4H-SiC, vanadium substitutional on Si next to a F substitutional on C, 4H polytype, charge +2, spin 1, on the hexagonal site of C and the quasi-cubic site of Si, about C1 symmetry, nucleus: V with 3 C at 1.99 to 2.03 Å and 1 F at 2.06 Å, part of the defect and with the most spin by PBEsol on HSE06 geometries (remark: not checked against measurements) -> ⁵¹V nuclear quadrupole coupling constant (NQCC) -5.94 MHz
bare β-Si3N4(0001), C atom (bonded to H and 2 C, and to Si of the surface) of intact adsorbed RuCp2, coverage 0.67 per nm² by PBEsol ΔSCF on r2SCAN+rVV10 geometries (remark: not checked against measurements; the surface is metastable, as it has a lower form; partly dissociated, with a bond stretched by over 18%) -> core-level C 1s binding-energy shift (relative to C bonded to H, 2 C and Ru in gaseous RuCp2) -0.49 eV
hafnon (HfSiO₄), La substitutional on Hf next to a F substitutional on O, charge -1, spin 1/2, about Cs symmetry, nucleus: O with 1 Si at 1.64 Å and 2 Hf at 2.08 to 2.18 Å, 1.64 Å from the atom with the most spin by DFT-HSE06 (remark: this charge is never the stable one) -> ¹⁷O HFC principal value Aii (lowest in magnitude) -84.5 MHz, ¹⁷O principal hyperfine coupling constant (middle by magnitude) -85.6 MHz, ¹⁷O principal hyperfine coupling constant (largest in magnitude) -116 MHz, core-polarization contribution to the ¹⁷O isotropic hyperfine coupling constant 6.13 MHz
orthorhombic Al1 Hf1 (#63), one excess Hf atom, Al-site kick-out, with the displaced Al kept in the cell by r2SCAN + defect scattering theory (remark: not checked against measurements; less reliable, as a host atom has left its site; may depend on the cell's size) -> direction-averaged residual resistivity per atomic percent in the dilute limit 51.8 μΩ cm per at.%, Δρ0,a/c in the dilute limit 22.3 μΩ cm per at.%, residual resistivity increase per at.% of defects along [010], dilute limit 70.7 μΩ cm per at.%, Δρ0,c per at.% in the dilute limit 62.4 μΩ cm per at.%